DFT results

compound & symmetry & case & method & remark & axial ¹⁸¹Ta hyperfine coupling b (A∥ = a + 2b) [MHz] \\
\hline
monoclinic HfO$_{2}$ & - & defect pair of a Ta dopant on a Hf site and an Y dopant on a Hf site (TaHf–YHf), charge -1, spin 1/2, about C1 symmetry, nucleus: Ta with 7 O at 2.00 to 2.24 Å, part of the defect and with the most spin & DD-PBE0 on HSE06 geometries & transition-metal guests' couplings missed their lab check; the orbital term is left out, and may be large; the isotropic part lacks core polarization & -70.9 \\
diamond-cubic Ge & - & Ta substitutional (TaGe), at the measured lattice, charge -1, spin 1, about Td symmetry, nucleus: Ta with 4 Ge at 2.52 Å, part of the defect and with the most spin & DD-PBE0 on HSE06 geometries & transition-metal guests' couplings missed their lab check; the orbital term is left out, and may be large; the isotropic part lacks core polarization & 0.00 \\
baddeleyite (ZrO$_{2}$) & - & defect pair of a Sc dopant on a Zr site and a Ta dopant on a Zr site (ScZr–TaZr), charge +1, spin 1/2, about C1 symmetry, nucleus: Ta with 7 O at 1.94 to 2.22 Å, part of the defect, 4.83 Å from the atom with the most spin & HSE & transition-metal guests' couplings missed their lab check; the isotropic part lacks core polarization; in a test radical the isotropic part was over 25% off the all-electron value & 0.05 \\
HfZrO$_{4}$ & Pc & defect pair of an Al dopant on a Hf site and a Ta dopant on a Hf site (AlHf–TaHf), polar orthorhombic phase, Hf and Zr in alternate (001) planes, charge +1, spin 1/2, about C1 symmetry, nucleus: Ta with 7 O at 1.92 to 2.28 Å, part of the defect, 4.18 Å from the atom with the most spin & HSE & transition-metal guests' couplings missed their lab check; the isotropic part lacks core polarization; in a test radical the isotropic part was over 25% off the all-electron value & 0.33 \\
corundum (Al$_{2}$O$_{3}$) & - & Ta dopant on an Al site (TaAl), charge -3, spin 1/2, about C1 symmetry, nucleus: Ta with 6 O at 2.10 to 2.24 Å, part of the defect and with the most spin & HSE & transition-metal guests' couplings missed their lab check; this charge is never the stable one; the orbital term is left out, and may be large; the isotropic part lacks core polarization; in a test radical the isotropic part was over 25% off the all-electron value & -52.2 \\